First-principles data

Task: estimate the r²SCAN result for cubic PbY3C (Pm-3m).
Answer: N(EF) with SOC 0.46 per eV per atom

Task: estimate the r²SCAN result for tetragonal In2PdBaSi (I4mm).
Answer: Ba 5p PDOS per atom integrated over occupied states 5.9, occupied Ba 5p band center relative to the Fermi level -13.47 eV, Pd 4d PDOS per atom integrated over occupied states 9.4, occupied Pd 4d band center relative to the Fermi level -3.15 eV, In 5s PDOS per atom integrated over occupied states 1.2 and occupied In 5s band center relative to the Fermi level -5.38 eV

Q: What does r²SCAN give for monoclinic NaCu2(SO4)2(OH)·H2O (Cm)?
A: The energy above the convex hull is 0.0 meV/atom, the energy of cohesion is 4.12 eV per atom and the ρ is 3.50 g/cm³.
Experimentally, NaCu2(SO4)2(OH)(H2O) (natrochalcite, C2/m) has a density of 3.49 g/cm³ (measured specific gravity).

Task: estimate the r²SCAN result for orthorhombic ZrLiKO3 (Cmcm).
Answer: K 3p PDOS per atom integrated over occupied states 6.0, occupied K 3p band centre relative to the VBM -11.82 eV, Zr 4d PDOS per atom integrated over occupied states 1.8, occupied Zr 4d band centre relative to the VBM -2.46 eV, O 2p PDOS per atom integrated over occupied states 5.1 and occupied O 2p band centre relative to the VBM -1.46 eV

Q: What does r²SCAN give for orthorhombic CuYLa2S5 (Pnma)?
A: The hydrostatic pressure coefficient of the energy gap is -16.5 meV/GPa, the computed change in band gap per unit volumetric strain is 1.33 eV, the computed hydrostatic deformation potential of the lowest direct gap (dE/d ln V) is 1.33 eV and the bulk modulus B is 80.7 GPa.

Q: What does r2SCAN+rVV10 give for rhombohedral IrY8Ge3Te4 (R-3m)?
A: The Ge 4p PDOS per atom integrated over occupied states is 3.3, the occupied Ge 4p band center relative to the Fermi level is -1.59 eV, the Te 5s PDOS per atom integrated over occupied states is 1.7, the occupied Te 5s band center relative to the Fermi level is -11.93 eV, the Te 5p PDOS per atom integrated over occupied states is 4.6 and the occupied Te 5p band center relative to the Fermi level is -3.55 eV.

Q: What does r2SCAN+rVV10 give for monoclinic C14H16N2S2 (P2_1/c)?
A: The energy above the convex hull is 200 meV/atom, the energy of cohesion is 4.74 eV per atom and the ρ is 1.44 g/cm³.

Task: estimate the r²SCAN result for PdPt6In (P4/mmm).
Answer: maximum ρλ over the transport axes 7.53 ×10⁻¹⁶ Ω m²